Relaxed structures from a DFT study of a neutral Zn atom on Al's site in clean AlN(11-20)

They can include metastable forms, forms that only their symmetry keeps from distorting, and reference structures, such as a clean host or a free molecule. Many lattices were held, and may come from another functional. Learned potentials proposed many of the starting structures, and made any amorphous part.

A slab (63 Al, 16 H, 64 N and 1 Zn atoms, net moment 1 μB), relaxed in r2SCAN+rVV10 with the first 32 atoms held:
144
Lattice="10.7519 0 0 0 9.9456 0 0 0 25" pbc="T T F"
H 1.041 1.994 6
H 6.417 1.994 6
H 4.335 4.48 6
H 9.71 4.48 6
H 1.041 6.966 6
H 6.417 6.966 6
H 4.335 9.453 6
H 9.71 9.453 6
H 4.064 2.213 6.469
H 9.44 2.213 6.469
H 1.312 4.699 6.469
H 6.688 4.699 6.469
H 4.064 7.186 6.469
H 9.44 7.186 6.469
H 1.312 9.672 6.469
H 6.688 9.672 6.469
Al 3.584 0 7.3
Al 8.96 0 7.3
N 3.584 1.898 7.3
N 8.96 1.898 7.3
Al 1.792 2.486 7.3
Al 7.168 2.486 7.3
N 1.792 4.385 7.3
N 7.168 4.385 7.3
Al 3.584 4.973 7.3
Al 8.96 4.973 7.3
N 3.584 6.871 7.3
N 8.96 6.871 7.3
Al 1.792 7.459 7.3
Al 7.168 7.459 7.3
N 1.792 9.357 7.3
N 7.168 9.357 7.3
Al 0.871 0.021 8.841
Al 6.247 0.021 8.842
Al 4.504 2.507 8.842
Al 9.88 2.508 8.842
Al 0.871 4.994 8.841
Al 6.247 4.994 8.841
Al 4.504 7.48 8.841
Al 9.88 7.48 8.841
N 0.911 1.91 8.863
N 6.287 1.91 8.864
N 4.465 4.396 8.864
N 9.841 4.396 8.863
N 0.91 6.883 8.863
N 6.286 6.883 8.863
N 4.465 9.369 8.864
N 9.841 9.369 8.864
Al 3.577 0.014 10.406
Al 8.953 0.013 10.406
N 3.59 1.911 10.389
N 8.966 1.911 10.388
Al 1.799 2.5 10.405
Al 7.175 2.5 10.405
N 1.786 4.397 10.385
N 7.162 4.397 10.385
Al 3.576 4.985 10.406
Al 8.952 4.986 10.404
N 3.59 6.883 10.386
N 8.966 6.884 10.387
Al 1.799 7.473 10.403
Al 7.175 7.473 10.404
N 1.786 9.37 10.388
N 7.161 9.37 10.389
Al 0.892 0.012 11.944
Al 6.269 0.012 11.945
Al 4.484 2.498 11.946
Al 9.859 2.499 11.945
Al 0.893 4.984 11.942
Al 6.268 4.984 11.943
N 0.899 6.883 11.95
Al 4.483 7.471 11.942
Al 9.859 7.471 11.944
N 0.899 1.91 11.952
N 6.275 1.909 11.952
N 4.477 4.396 11.953
N 9.853 4.397 11.951
N 6.274 6.883 11.951
N 4.477 9.369 11.954
N 9.852 9.369 11.954
Al 3.582 0.014 13.506
Al 8.957 0.013 13.507
N 3.587 1.911 13.499
N 8.96 1.91 13.497
Al 1.794 2.499 13.504
Al 7.169 2.502 13.505
N 1.796 4.396 13.489
N 7.163 4.399 13.489
Al 3.587 4.981 13.51
Al 8.956 4.981 13.505
N 3.586 6.881 13.493
N 8.96 6.882 13.496
Al 1.795 7.471 13.499
Al 7.17 7.469 13.5
N 1.791 9.369 13.496
N 7.166 9.366 13.499
Al 0.889 0.015 15.037
Al 6.266 0.014 15.038
Al 4.488 2.5 15.045
Al 9.861 2.502 15.04
N 9.858 4.402 15.048
Al 0.893 4.985 15.028
N 0.904 6.889 15.048
Al 4.484 7.474 15.031
Al 9.863 7.473 15.035
N 0.905 1.912 15.054
N 6.282 1.908 15.054
N 4.474 4.4 15.067
Al 6.271 4.982 15.05
N 6.276 6.887 15.055
N 4.47 9.374 15.062
N 9.843 9.373 15.061
N 7.217 4.384 16.545
N 3.584 1.903 16.613
N 8.961 1.898 16.615
Al 1.804 2.498 16.646
Al 7.182 2.511 16.643
N 1.787 4.391 16.588
Al 8.96 4.979 16.647
N 3.58 6.874 16.591
N 8.965 6.88 16.61
Al 1.799 7.465 16.636
Al 7.189 7.46 16.614
N 1.791 9.361 16.608
N 7.161 9.358 16.625
Al 3.567 0.012 16.651
Al 8.947 0.007 16.659
Al 3.571 4.977 16.661
Al 0.735 0.113 17.966
Al 6.094 0.144 17.957
Al 4.603 2.634 17.992
Al 10.019 2.606 17.966
Al 0.76 5.081 17.966
Al 4.571 7.565 17.968
Al 10.03 7.567 17.965
N 0.898 1.878 18.135
N 6.247 1.91 18.127
N 9.873 4.373 18.138
Zn 6.149 4.931 18.093
N 0.912 6.852 18.135
N 6.246 6.873 18.135
N 9.857 9.332 18.146
N 4.327 4.383 18.227
N 4.476 9.334 18.155

A slab (63 Al, 16 H, 64 N and 1 Zn atoms, net moment 1 μB), relaxed in r2SCAN+rVV10 with the first 32 atoms held:
144
Lattice="10.7519 0 0 0 9.9456 0 0 0 25" pbc="T T F"
H 1.041 1.994 6
H 6.417 1.994 6
H 4.335 4.48 6
H 9.71 4.48 6
H 1.041 6.966 6
H 6.417 6.966 6
H 4.335 9.453 6
H 9.71 9.453 6
H 4.064 2.213 6.469
H 9.44 2.213 6.469
H 1.312 4.699 6.469
H 6.688 4.699 6.469
H 4.064 7.186 6.469
H 9.44 7.186 6.469
H 1.312 9.672 6.469
H 6.688 9.672 6.469
Al 3.584 0 7.3
Al 8.96 0 7.3
N 3.584 1.898 7.3
N 8.96 1.898 7.3
Al 1.792 2.486 7.3
Al 7.168 2.486 7.3
N 1.792 4.385 7.3
N 7.168 4.385 7.3
Al 3.584 4.973 7.3
Al 8.96 4.973 7.3
N 3.584 6.871 7.3
N 8.96 6.871 7.3
Al 1.792 7.459 7.3
Al 7.168 7.459 7.3
N 1.792 9.357 7.3
N 7.168 9.357 7.3
Al 0.871 0.021 8.841
Al 6.247 0.021 8.842
Al 4.505 2.507 8.841
Al 9.88 2.507 8.842
Al 0.871 4.994 8.841
Al 6.247 4.994 8.842
Al 4.505 7.48 8.841
Al 9.88 7.48 8.842
N 0.91 1.91 8.863
N 6.287 1.91 8.864
N 4.465 4.396 8.863
N 9.841 4.396 8.864
N 0.91 6.882 8.863
N 6.287 6.882 8.863
N 4.465 9.369 8.864
N 9.841 9.369 8.864
Al 3.576 0.013 10.405
Al 8.952 0.013 10.406
N 3.591 1.91 10.387
N 8.966 1.91 10.388
Al 1.799 2.499 10.404
Al 7.177 2.5 10.406
N 1.785 4.397 10.387
N 7.161 4.397 10.389
Al 3.576 4.986 10.404
Al 8.952 4.986 10.407
N 3.59 6.883 10.386
N 8.965 6.883 10.388
Al 1.799 7.472 10.404
Al 7.175 7.472 10.405
N 1.786 9.369 10.387
N 7.161 9.37 10.388
Al 0.89 0.01 11.942
Al 6.27 0.013 11.947
N 0.896 1.909 11.949
Al 4.485 2.497 11.943
Al 9.857 2.497 11.948
Al 0.89 4.984 11.943
Al 6.269 4.982 11.947
N 0.897 6.882 11.949
Al 4.484 7.471 11.941
Al 9.857 7.47 11.945
N 6.278 1.911 11.955
N 4.477 4.395 11.952
N 9.851 4.395 11.955
N 6.274 6.881 11.95
N 4.477 9.369 11.953
N 9.851 9.368 11.953
Al 3.578 0.012 13.503
Al 8.957 0.012 13.508
N 3.577 1.91 13.488
N 8.964 1.91 13.503
Al 1.791 2.499 13.497
Al 7.176 2.502 13.513
N 1.789 4.396 13.493
N 7.164 4.397 13.503
Al 3.58 4.985 13.501
Al 8.957 4.981 13.512
N 3.582 6.881 13.489
N 8.96 6.879 13.497
Al 1.791 7.47 13.5
Al 7.17 7.471 13.5
N 1.788 9.367 13.493
N 7.168 9.365 13.495
Al 0.883 0.015 15.031
N 6.227 1.876 15.004
Al 4.475 2.507 15.027
Al 0.888 4.984 15.036
Al 6.267 5.002 15.044
N 6.273 6.906 15.05
Al 4.479 7.474 15.028
Al 9.861 7.472 15.038
Al 6.262 9.943 15.04
N 0.918 1.915 15.051
Al 9.865 2.496 15.052
N 4.469 4.404 15.056
N 9.847 4.401 15.065
N 0.905 6.884 15.053
N 4.459 9.369 15.06
N 9.845 9.366 15.054
Al 3.556 0.008 16.641
N 3.592 1.906 16.605
N 9.062 1.869 16.624
Al 1.804 2.491 16.644
N 1.794 4.386 16.608
N 7.158 4.528 16.622
Al 3.567 4.983 16.638
N 3.574 6.87 16.593
N 8.974 6.891 16.618
Al 1.797 7.47 16.64
Al 7.184 7.453 16.646
N 1.779 9.366 16.603
N 7.169 9.356 16.612
Al 8.956 0.009 16.657
Zn 7.202 2.534 16.684
Al 8.95 4.99 16.661
Al 0.736 0.122 17.971
Al 4.584 2.63 17.97
Al 10.053 2.606 17.97
Al 0.744 5.09 17.967
Al 6.104 5.153 17.969
Al 4.595 7.566 17.961
Al 10.029 7.576 17.975
Al 6.103 9.938 17.989
N 0.912 6.856 18.141
N 4.431 9.33 18.143
N 6.18 1.795 18.21
N 0.941 1.887 18.165
N 4.485 4.393 18.15
N 9.864 4.372 18.152
N 6.254 6.921 18.169
N 9.858 9.339 18.161

A slab (63 Al, 16 H, 64 N and 1 Zn atoms, net moment 1 μB), relaxed in r2SCAN+rVV10 with the first 32 atoms held:
144
Lattice="10.7519 0 0 0 9.9456 0 0 0 25" pbc="T T F"
H 1.041 1.994 6
H 6.417 1.994 6
H 4.335 4.48 6
H 9.71 4.48 6
H 1.041 6.966 6
H 6.417 6.966 6
H 4.335 9.453 6
H 9.71 9.453 6
H 4.064 2.213 6.469
H 9.44 2.213 6.469
H 1.312 4.699 6.469
H 6.688 4.699 6.469
H 4.064 7.186 6.469
H 9.44 7.186 6.469
H 1.312 9.672 6.469
H 6.688 9.672 6.469
Al 3.584 0 7.3
Al 8.96 0 7.3
N 3.584 1.898 7.3
N 8.96 1.898 7.3
Al 1.792 2.486 7.3
Al 7.168 2.486 7.3
N 1.792 4.385 7.3
N 7.168 4.385 7.3
Al 3.584 4.973 7.3
Al 8.96 4.973 7.3
N 3.584 6.871 7.3
N 8.96 6.871 7.3
Al 1.792 7.459 7.3
Al 7.168 7.459 7.3
N 1.792 9.357 7.3
N 7.168 9.357 7.3
Al 0.871 0.021 8.842
Al 6.247 0.021 8.842
Al 4.505 2.507 8.842
Al 9.88 2.508 8.843
Al 0.872 4.993 8.841
Al 6.246 4.994 8.837
Al 4.504 7.481 8.841
Al 9.88 7.479 8.842
N 0.911 1.91 8.864
N 6.287 1.909 8.864
N 4.465 4.396 8.862
N 9.842 4.397 8.863
N 0.911 6.883 8.864
N 6.286 6.884 8.862
N 4.465 9.369 8.864
N 9.841 9.369 8.865
Al 3.576 0.014 10.405
Al 8.952 0.014 10.407
N 3.592 1.911 10.39
N 8.966 1.911 10.391
Al 1.8 2.499 10.407
Al 7.175 2.502 10.407
N 1.789 4.397 10.385
N 7.159 4.398 10.374
Al 3.578 4.985 10.404
Al 8.951 4.983 10.407
N 3.591 6.883 10.388
N 8.966 6.883 10.389
Al 1.801 7.473 10.404
Al 7.176 7.472 10.401
N 1.786 9.37 10.389
N 7.161 9.369 10.389
Al 0.892 0.012 11.945
Al 6.266 0.012 11.944
Al 4.484 2.5 11.948
Al 9.861 2.5 11.949
N 9.864 4.396 11.947
Al 0.893 4.984 11.939
Al 6.27 4.984 11.938
N 6.274 6.885 11.95
Al 4.482 7.471 11.945
Al 9.863 7.469 11.944
N 0.9 1.908 11.955
N 6.275 1.907 11.956
N 4.475 4.398 11.954
N 0.901 6.884 11.951
N 4.475 9.369 11.954
N 9.852 9.368 11.956
N 7.219 4.386 13.417
Al 3.578 0.012 13.504
Al 8.964 0.01 13.512
N 3.585 1.907 13.499
N 8.967 1.904 13.505
Al 1.792 2.501 13.509
Al 7.176 2.505 13.509
N 1.775 4.397 13.492
Al 3.568 4.985 13.503
Al 8.972 4.981 13.507
N 3.579 6.885 13.494
N 8.971 6.883 13.501
Al 1.786 7.469 13.506
Al 7.19 7.466 13.479
N 1.787 9.367 13.5
N 7.166 9.37 13.502
Al 0.889 0.014 15.043
Al 6.266 0.017 15.047
Al 4.479 2.505 15.047
Al 0.89 4.98 15.048
Al 4.444 7.471 15.045
N 0.907 1.914 15.064
N 6.285 1.925 15.072
Al 9.861 2.5 15.051
N 4.356 4.39 15.07
N 9.844 4.401 15.074
Zn 6.271 4.901 15.066
N 0.905 6.884 15.063
N 6.283 7.029 15.074
Al 9.861 7.468 15.051
N 4.466 9.377 15.063
N 9.845 9.369 15.067
N 3.583 1.898 16.618
N 8.971 1.896 16.628
N 1.777 4.387 16.627
N 3.576 6.875 16.617
N 8.969 6.874 16.631
N 1.787 9.359 16.611
N 7.166 9.364 16.622
Al 3.562 0.008 16.661
Al 8.954 0.005 16.662
Al 1.804 2.494 16.659
Al 7.19 2.492 16.684
Al 3.553 4.976 16.665
Al 8.963 4.973 16.688
Al 1.799 7.465 16.656
Al 7.2 7.464 16.707
N 7.224 4.365 16.75
Al 0.74 0.106 17.977
Al 6.098 0.097 17.986
Al 4.635 2.598 17.976
Al 10.029 2.598 17.988
Al 0.753 5.088 17.995
Al 6.106 5.089 17.995
Al 4.625 7.569 17.975
Al 10.027 7.569 17.987
N 0.908 1.87 18.152
N 6.262 1.86 18.157
N 4.468 4.366 18.154
N 9.883 4.363 18.177
N 0.91 6.858 18.158
N 6.26 6.861 18.167
N 4.462 9.333 18.15
N 9.857 9.334 18.154

A slab (63 Al, 16 H, 64 N and 1 Zn atoms, net moment 1 μB), relaxed in r2SCAN+rVV10 with the first 32 atoms held:
144
Lattice="10.7519 0 0 0 9.9456 0 0 0 25" pbc="T T F"
H 1.041 1.994 6
H 6.417 1.994 6
H 4.335 4.48 6
H 9.71 4.48 6
H 1.041 6.966 6
H 6.417 6.966 6
H 4.335 9.453 6
H 9.71 9.453 6
H 4.064 2.213 6.469
H 9.44 2.213 6.469
H 1.312 4.699 6.469
H 6.688 4.699 6.469
H 4.064 7.186 6.469
H 9.44 7.186 6.469
H 1.312 9.672 6.469
H 6.688 9.672 6.469
Al 3.584 0 7.3
Al 8.96 0 7.3
N 3.584 1.898 7.3
N 8.96 1.898 7.3
Al 1.792 2.486 7.3
Al 7.168 2.486 7.3
N 1.792 4.385 7.3
N 7.168 4.385 7.3
Al 3.584 4.973 7.3
Al 8.96 4.973 7.3
N 3.584 6.871 7.3
N 8.96 6.871 7.3
Al 1.792 7.459 7.3
Al 7.168 7.459 7.3
N 1.792 9.357 7.3
N 7.168 9.357 7.3
Al 0.87 0.021 8.841
Al 6.249 0.021 8.843
Al 4.503 2.506 8.842
Al 9.877 2.508 8.844
Al 0.869 4.994 8.841
Al 6.248 4.992 8.844
Al 4.505 7.48 8.841
Al 9.88 7.48 8.843
N 0.906 1.91 8.86
N 6.286 1.909 8.857
N 4.465 4.395 8.864
N 9.839 4.396 8.865
N 0.91 6.883 8.863
N 6.287 6.88 8.862
N 4.466 9.369 8.864
N 9.841 9.369 8.863
Al 3.575 0.016 10.404
Al 8.953 0.014 10.406
N 3.578 1.912 10.379
N 8.967 1.912 10.392
Al 1.797 2.502 10.397
Al 7.173 2.499 10.409
N 1.784 4.399 10.387
N 7.159 4.397 10.394
Al 3.575 4.986 10.403
Al 8.951 4.984 10.411
N 3.589 6.882 10.386
N 8.968 6.88 10.39
Al 1.8 7.473 10.403
Al 7.178 7.473 10.401
N 1.785 9.369 10.386
N 7.166 9.364 10.382
Al 0.892 0.015 11.941
Al 6.264 0.005 11.939
N 0.912 1.913 11.947
N 6.215 1.87 11.887
Al 4.474 2.501 11.933
Al 0.893 4.985 11.945
Al 6.264 4.999 11.947
N 6.27 6.899 11.947
Al 4.479 7.474 11.941
Al 9.864 7.473 11.942
N 9.858 9.364 11.947
Al 9.868 2.497 11.95
N 4.473 4.401 11.954
N 9.854 4.4 11.96
N 0.904 6.883 11.955
N 4.467 9.363 11.954
Al 3.581 0.017 13.5
Al 8.969 0.015 13.504
N 3.585 1.915 13.497
N 9.066 1.877 13.51
Al 1.792 2.501 13.503
Zn 7.208 2.544 13.459
N 1.793 4.399 13.501
N 7.163 4.532 13.514
Al 3.583 4.991 13.502
Al 8.964 5.001 13.512
N 3.586 6.886 13.501
N 8.978 6.901 13.503
Al 1.795 7.477 13.504
Al 7.175 7.461 13.504
N 1.79 9.375 13.5
N 7.172 9.368 13.495
Al 0.894 0.024 15.039
Al 4.455 2.524 15.033
Al 9.884 2.509 15.034
Al 0.898 4.994 15.041
Al 6.264 5.025 15.043
Al 4.48 7.482 15.039
Al 9.872 7.482 15.041
Al 6.272 9.929 15.031
N 0.928 1.923 15.073
N 4.47 4.417 15.068
N 9.856 4.412 15.068
N 0.915 6.893 15.065
N 6.276 6.922 15.078
N 4.464 9.378 15.06
N 9.857 9.374 15.069
N 6.221 1.881 15.196
Al 3.565 0.018 16.644
Al 8.962 0.016 16.647
N 3.573 1.913 16.61
N 8.985 1.916 16.619
Al 7.239 2.548 16.647
N 1.794 4.402 16.623
N 7.177 4.423 16.62
N 3.587 6.888 16.62
N 8.972 6.888 16.619
N 1.792 9.37 16.617
N 7.188 9.36 16.605
Al 1.803 2.506 16.658
Al 3.57 4.996 16.656
Al 8.964 4.998 16.653
Al 1.806 7.476 16.655
Al 7.194 7.473 16.655
Al 6.123 0.096 17.934
Al 4.627 2.619 17.936
Al 0.741 0.124 17.974
Al 10.038 2.613 17.975
Al 0.739 5.102 17.976
Al 6.117 5.117 17.969
Al 4.641 7.589 17.968
Al 10.022 7.589 17.974
N 6.271 1.881 18.086
N 4.492 4.378 18.146
N 4.484 9.36 18.138
N 0.914 1.889 18.159
N 9.858 4.378 18.153
N 0.903 6.868 18.153
N 6.278 6.88 18.155
N 9.856 9.356 18.152

A slab (63 Al, 16 H, 64 N and 1 Zn atoms, net moment 1 μB), relaxed in r2SCAN+rVV10 with the first 32 atoms held:
144
Lattice="10.7519 0 0 0 9.9456 0 0 0 25" pbc="T T F"
H 1.041 1.994 6
H 6.417 1.994 6
H 4.335 4.48 6
H 9.71 4.48 6
H 1.041 6.966 6
H 6.417 6.966 6
H 4.335 9.453 6
H 9.71 9.453 6
H 4.064 2.213 6.469
H 9.44 2.213 6.469
H 1.312 4.699 6.469
H 6.688 4.699 6.469
H 4.064 7.186 6.469
H 9.44 7.186 6.469
H 1.312 9.672 6.469
H 6.688 9.672 6.469
Al 3.584 0 7.3
Al 8.96 0 7.3
N 3.584 1.898 7.3
N 8.96 1.898 7.3
Al 1.792 2.486 7.3
Al 7.168 2.486 7.3
N 1.792 4.385 7.3
N 7.168 4.385 7.3
Al 3.584 4.973 7.3
Al 8.96 4.973 7.3
N 3.584 6.871 7.3
N 8.96 6.871 7.3
Al 1.792 7.459 7.3
Al 7.168 7.459 7.3
N 1.792 9.357 7.3
N 7.168 9.357 7.3
Al 0.872 0.021 8.844
Al 6.244 0.019 8.841
Al 4.503 2.509 8.846
Al 9.882 2.51 8.843
Al 0.873 4.994 8.84
Al 6.247 4.993 8.837
Al 4.501 7.479 8.845
Al 9.885 7.479 8.841
N 0.912 1.907 8.865
N 6.285 1.905 8.865
N 4.461 4.398 8.866
N 9.854 4.396 8.856
N 0.913 6.884 8.864
N 6.284 6.886 8.862
N 4.462 9.368 8.867
N 9.84 9.368 8.866
N 7.214 4.386 10.303
Al 3.572 0.012 10.407
Al 8.959 0.012 10.413
N 3.589 1.906 10.392
N 8.971 1.906 10.395
Al 1.796 2.501 10.411
Al 7.178 2.505 10.408
N 1.77 4.397 10.386
Al 3.562 4.984 10.407
Al 8.966 4.982 10.404
N 3.583 6.885 10.39
N 8.977 6.884 10.391
Al 1.791 7.471 10.41
Al 7.196 7.469 10.38
N 1.782 9.368 10.394
N 7.161 9.372 10.394
Al 0.893 0.012 11.955
Al 6.267 0.012 11.956
N 0.901 1.909 11.963
N 6.275 1.916 11.964
Al 4.475 2.503 11.956
Al 9.859 2.498 11.956
N 4.363 4.384 11.965
N 9.852 4.396 11.964
Zn 6.264 4.92 11.957
Al 0.894 4.979 11.957
N 0.901 6.88 11.964
N 6.275 7.022 11.965
Al 4.439 7.468 11.956
Al 9.861 7.467 11.957
N 4.471 9.371 11.963
N 9.853 9.366 11.963
Al 3.577 0.009 13.524
Al 8.964 0.009 13.519
N 3.583 1.904 13.513
N 8.965 1.903 13.51
Al 1.791 2.498 13.521
Al 7.172 2.503 13.526
N 1.774 4.394 13.522
Al 3.567 4.98 13.529
Al 8.97 4.979 13.531
N 3.578 6.882 13.517
N 8.971 6.882 13.515
Al 1.786 7.467 13.523
N 1.787 9.366 13.509
N 7.165 9.368 13.512
N 7.217 4.383 13.608
Al 7.19 7.464 13.558
Al 0.889 0.011 15.055
Al 6.262 0.01 15.061
N 0.905 1.909 15.074
N 6.28 1.908 15.077
Al 4.484 2.498 15.055
Al 9.861 2.5 15.057
N 4.467 4.4 15.08
N 9.856 4.399 15.089
Al 0.89 4.984 15.066
Al 6.267 4.982 15.077
N 0.906 6.886 15.078
N 6.279 6.887 15.087
Al 4.483 7.469 15.059
Al 9.864 7.469 15.063
N 4.467 9.37 15.073
N 9.844 9.37 15.074
N 3.585 1.901 16.626
N 8.96 1.902 16.627
N 1.792 4.387 16.634
N 3.584 6.873 16.629
N 8.959 6.873 16.631
N 1.789 9.36 16.625
N 7.164 9.359 16.629
Al 3.567 0.006 16.668
Al 8.944 0.006 16.669
Al 1.804 2.491 16.668
Al 7.18 2.493 16.675
N 7.162 4.388 16.656
Al 3.57 4.976 16.675
Al 8.944 4.974 16.676
Al 1.805 7.464 16.671
Al 7.18 7.463 16.682
Al 0.735 0.11 17.984
Al 6.108 0.108 17.988
Al 4.637 2.596 17.988
Al 10.016 2.597 17.987
Al 0.736 5.083 17.991
Al 6.108 5.084 18.006
Al 4.635 7.57 17.989
Al 10.016 7.569 17.988
N 0.897 1.876 18.158
N 6.27 1.874 18.162
N 4.473 4.363 18.168
N 9.855 4.363 18.167
N 0.898 6.851 18.161
N 6.269 6.853 18.171
N 4.473 9.337 18.158
N 9.853 9.336 18.157
